We ran r2SCAN molecular dynamics on the recoil ejection of Ga from the surface of pristine GaN(10-10) (initial kinetic energy 10.73 eV on the Ga atom 0.26 Å beneath the highest atom (Ga-N bonds to the surface: 3), velocity 25° from the outward normal at a random open azimuth, 0.99 nm² cell, 0 K, one trajectory) and found that its rise of the Ga (at 11.44 fs) is 0.55 Å, its rise of the Ga (at 22.7 fs) is 1.05 Å, its rise of the Ga (at 35.57 fs) is 1.54 Å, its rise of the Ga (at 49.97 fs) is 2.03 Å, its rise of the Ga (at 66.08 fs) is 2.52 Å and its rise of the Ga (at 85.73 fs) is 3.05 Å.